Formula, Space group, Method, Calculated band gap [eV]
monoclinic ZrTi4MoO13, C2/m, HSE06 hybrid DFT, 3.0
Sn2GeWSe5, Pc, HSE06+D3, 1.2
trigonal HgTe7, P3121, HSE06 hybrid DFT, 1.2
Sc2GeO5, C2/c, r2SCAN meta-GGA, 4.9